* titanium selenide Ti$_{3}$Se (Cmcm, orthorhombic), Al at an interstitial site: r²SCAN (remark: with one Se atom pushed out of its site) voltage for one added Al atom -0.59 V, volume that one added Al atom takes up 22.9 Å³
* barium palladium antimonide Ba$_{2}$Pd$_{9}$Sb$_{3}$ (C2/c, monoclinic), Al at an interstitial site: r²SCAN voltage for one added Al atom 0.19 V, volume that one added Al atom takes up 21.0 Å³, change of the cell's net moment with one Al atom added 0.00 μB